Simulation summary

DFT (r2SCAN) gives substitutional Fe on the Co site (FeCo) in CoRu3Sc2 (#166) (on 1 of 4 sublattice sites) a DOS within ~0.4 eV of E_F of 0.849 states/eV per atom, a spin polarization around the Fermi energy of -16.58 %, a total spin moment per cell of 5.177 μB and a maximum local spin moment of 2.730 μB.
DFT (PBEsol) gives PbCuSm (#36) an a of 4.646 Å, a unit cell dimension b of 8.042 Å, a length of lattice vector c of 7.491 Å, a mass per unit volume of 9.994 g/cm³, an average distance from each atom to its closest neighbor of 2.844 Å and a mean bond length at the Cu site for 10-fold coordination of 3.114 Å.